* Cu (Fm3̄m, cubic), fluorine atoms randomly occupying copper lattice sites, 5.8 for every 100 atomic sites of the perfect crystal: DFT (PBEsol) (remark: many defects may have changed form on relaxing) density ρ 8.87 g/cm3, volumetric strain with respect to the ideal crystal with an equal number of sites (error bar of at least 0.5 percentage points) 0.9 %
* LuSi (Cmcm, orthorhombic), antisite mixing between the sublattices, long-range order parameter S = 0.75, with 1 fully ordered and 0 fully disordered: DFT (PBEsol) (remark: the lattice partly rebuilt itself on relaxing; a cell changed shape, which a film might not allow; not fully relaxed) density ρ 8.29 g/cm3, volumetric strain with respect to the ideal crystal with an equal number of sites (error bar of at least 0.5 percentage points) 3.7 %